a mean-field microkinetic model on optB88-vdW//rev-vdW-DF2 (worse than guessing on published processes) run on thermal ALD of MoSi2 on Si-terminated tetragonal MoSi2(112) from Mo(N(CH3)2)4, then SiH3Cl, doses: 10 Pa for 2 s then 100 Pa for 10 s, with 5 s purges (remark: this model missed its lab check; growth from the precursor alone may be false; the model has no sink for the precursor's carbon, so any that stays limits growth; no growth of MoSi2, with solid Si3N4 favoured; that may be false, as this functional puts deposition too far uphill) finished: net growth per cycle (GPC) of Mo at 100 °C = 0.00 atoms/nm², net growth per cycle (GPC) of Si at 100 °C = 0.00 atoms/nm²
RPBE ΔSCF on r2SCAN+rVV10 geometries run on bare Pnma-NiSi(010) (shortest cell edge along b), Zn atom (bonded to 2 C, and to 2 Si and Ni of the surface) of intact adsorbed ZnMe2, coverage = 0.89/nm2 (remark: its lab check passed, but had no case like this; the thin slab distorts; the surface is metastable, as it has a lower form; its calibration, in a metal, may not carry over; at best metastable, as a reacted form is lower) finished: Zn 2p3/2 BE (vs. E_F, one-point calibration to experiment) = 1021.13 eV
r2SCAN + a Boltzmann size-effect model run on CaCu5-type LaCu5 (space group P6/mmm, no. 191), (10-10) single crystal, in-plane transport perpendicular to [0001], fully diffuse surface scattering (p = 0) (remark: not checked against measurements; its bulk resistivity comes from a calculation that missed its lab check; the phonons aren't converged) finished: thin-film resistivity at 295 K and 5 nm thickness = 46.0 μΩ cm, thin-film resistivity at 295 K and 10 nm thickness = 40.0 μΩ cm, thin-film resistivity at 295 K and 20 nm thickness = 36.7 μΩ cm
harmonic transition-state theory on RPBE//rev-vdW-DF2 run on reaction Ni(iPr-amd)2* → Ni(CH3CH(CH2)NC(CH3)NCH(CH3)CH3)(iPr-amd)* + H* on Al/Ni-terminated NiAl(110) precovered with 8.5 H per nm², 1.64 nm² cell, iPr-amd: N,N'-diisopropylacetamidinate (remark: any barrier to entering the layer is left out; may be too fast, as any rise to the separated fragments isn't counted) finished: log10 of the unblocked reaction probability per gas-surface encounter at 300 °C (no blocking by the layer) = -35.5
r2SCAN+rVV10 run on 180° domain wall parallel to (11-20) in BN (wurtzite, P6_3mc), polarity boundary, armchair orientation (remark: not checked against measurements) finished: domain wall energy = 953.3 mJ/m², domain-wall motion barrier per unit wall area = 966.4 mJ/m², depinning field for rigid motion of the whole domain wall at 0 K = 61 MV/cm, polarisation difference between the two domains separated by the wall = 426.3 μC/cm²
optB86b-vdW on r2SCAN geometries run on W (wolfram) (space group Im-3m, no. 229), solute Ru atoms (remark: the same calculation in r2SCAN missed its lab check on differences between solutes) finished: Q_vac (equilibrium, from the most stable site) = 4.43 eV
r2SCAN + T-matrix and Boltzmann transport run on ZnInGaO4 (space group R3m), P on O's site, ordered model, (3 Ga + 1 Zn)-coordinated O site, charge -1, no free-carrier scattering, 1e20 defects/cm³ (remark: this method missed its lab check on dopants that give free carriers; the real, disordered material conducts heat much less well) finished: average defect scattering rate of 0.5 THz phonons from mass contrast alone = 0.00026 ns⁻¹, average defect scattering rate of 1 THz phonons from mass contrast alone = 0.0041 ns⁻¹, average defect scattering rate of 1.5 THz phonons from mass contrast alone = 0.021 ns⁻¹, average defect scattering rate of 2 THz phonons from mass contrast alone = 0.059 ns⁻¹, average defect scattering rate of 3 THz phonons from mass contrast alone = 0.31 ns⁻¹, average defect scattering rate of 4 THz phonons from mass contrast alone = 1.2 ns⁻¹
r2SCAN+rVV10 run on Si-doped o-HfO2 (Pca2₁) at 12.5% of the cation sites, with the dopants layered in successive adjacent cation planes perpendicular to a, unstrained Hf28Si4O64 supercell finished: mean Bader charge on Si atoms = 3.29 e, mean Bader charge on Hf atoms = 2.73 e, mean Bader charge on O atoms = -1.40 e
HSE06-D3//r2SCAN+rVV10 run on EtCOOH adsorbed on hydroxylated monoclinic HfO2(-111), with 2.3 terminal OH and 2.3 bridging OH per nm², undissociated, 0.76 molecules/nm² (remark: not checked against measurements; at best metastable, as a reacted form is lower in r2SCAN+rVV10) finished: E_ad (negative values indicate attraction to the surface) = -1.67 eV
r2SCAN+rVV10 run on MgCp2 adsorbed on β-Si3N4(0001) with 6.0 OH and 6.0 NH per nm², coverage 0.67 per nm², intact (remark: the surface is metastable, as it has a lower form) finished: adsorbate net charge from Bader analysis = 0.05 e, ΔE_vac on adsorption = 0.00 eV
r2SCAN+rVV10 run on Si0.5Ge0.5(100) fully covered by OH–Si–Ge–H dimers, with the adsorbates on alternating sides of the row, etch step (*Ge)(*GeH)(*Si)Si(OH) + HBr(g) → (*Ge)(*GeH)SiBr(OH) + *SiH (HBr breaking the Si-Si back bond), reacting Si initially bonded to O (1.66 Å), Si (2.36 Å), Ge (2.40 Å) and Ge (2.47 Å), breaking the 2.36 Å bond, cell area 1.22 nm² (remark: one random arrangement of the alloy; other bonds change too) finished: vibrational zero-point correction to ΔE‡ with respect to the pre-reaction adsorption complex = -0.02 eV, change in zero-point energy from the separated reactants to the transition state = 0.03 eV, zero-point vibrational energy (ZPVE) contribution to the reaction energy from isolated reactants to product = 0.08 eV
ωB97M-V//ωB97X-D3(BJ) run on gas-phase dissociative electron attachment e⁻ + SnCl4(OMe2) → SnCl4⁻ + Me2O (remark: not checked against measurements) finished: 0 K thermochemical threshold energy = -2.03 eV